[r2SCAN] Al5Sb3PAs in P1 (remark: doubtful: it includes the strain energy of another functional's geometry): mixing enthalpy with respect to I-4 Al5P4As and I-4 Al5Sb4As = 20.73 meV/atom
[PET-MAD-S 1.6 (machine-learned potential)] TiVWN3 in Amm2, (010) surface, 8.5 Å film: E_surf = 3.10 J/m²
[PBEsol] ordered In0.25Al0.75As(010) surface in Cm, monoclinic, 4.1-Å-thick slab: E_vac − E_CBM = 3.77 eV
[PBEsol] ordered Sc0.4In0.4Al0.2N in C2/m, monoclinic: average volume per atom = 11.2 Å3/atom